DFT results

An F atom (bonded to 2 W of the surface) of the adsorbed product of the step WF6 → WF5* + F* on bare W(110) (coverage 0.88 per nm²) was studied in r2SCAN+rVV10 (remark: the product may have lower forms), where its shortest F–W_surf bond distance equals 2.10 Å, its d_max(F–W) to the surface equals 2.13 Å and its height above the topmost non-hydrogen atom of the adsorbate-free surface equals 1.6 Å.